With r2SCAN meta-GGA, we obtain for AgInAt4 (space group I-4, #82) a lattice constant a of 6.673 Å, a lattice constant c of 12.45 Å, a density of 6.367 g/cm³ and a mean distance to the nearest neighbour of 2.863 Å.
With DFT (PBEsol), we obtain for KIBr2 (space group R-3m, #166) a static permittivity of 5.9.
With vdW-DF2, we obtain for ZrIrCoAl (space group F-43m, #216) a lowest optical phonon at the zone centre (negative if imaginary) of 148.8 cm⁻¹.
Calculations on TiPd2 (space group I4/mmm, #139) (uniaxial strain ∥ [100]: +3%) with r2SCAN meta-GGA yield a lowest optical phonon at the zone centre (negative if imaginary) of 133.4 cm⁻¹.
Calculations on TaNi6Cu (space group P-6m2, #187) with PET-OMat-S (machine-learned potential) yield a volume of 11.7 Å³ per atom.
Calculations on ruthenium (space group Fmm2, #42) with LDA (VWN) (remark: doubtful: it includes the strain energy of another functional's geometry) yield an energy relative to the hcp structure of 122.0 meV/atom.
Calculations on ScPt2Zn (space group P4/mmm) with optB88-vdW yield a volume of 16.3 Å³ per atom.
With r2SCAN meta-GGA, we obtain for ScPd2Ga (space group P63/mmc, #194) a lattice constant a of 4.273 Å, a lattice constant c of 8.582 Å, a density of 8.014 g/cm³ and a mean distance to the nearest neighbour of 2.641 Å.
With HSE03, we obtain for RhCuAl6 (space group Fm-3m, #225) a calculated band gap of 0.00 eV.
Calculations on CsScS2O8 (space group P-3m1, #164) (cell parameters taken from RbScS2O8) with DFT (PBEsol) yield a calculated band gap of 4.24 eV.
With DFT (PBEsol), we obtain for Ti3C2 (space group R3m, #160) a density of states within about 0.2 eV of the Fermi level of 0.629 states/eV per atom, a Drude plasma energy (mean over directions) of 2.478 eV, a Drude plasma energy (in the basal plane) of 2.732 eV, a Drude plasma energy (along c) of 1.871 eV, a resistivity times mean free path, ρλ (mean over directions) of 22.13 10⁻¹⁶ Ω m² and a resistivity times mean free path, ρλ (in the basal plane) of 18.93 10⁻¹⁶ Ω m².
Calculations on BaSrGe (space group F-43m) with PET-OMAD-S (machine-learned potential) yield a shear modulus (Hill average) of 10.31 GPa, a Young's modulus (Hill average) of 27.17 GPa, an elastic constant C11 of 52.92 GPa, an elastic constant C12 of 10.93 GPa, an elastic constant C44 of 6.12 GPa and a Poisson's ratio (Hill average) of 0.318.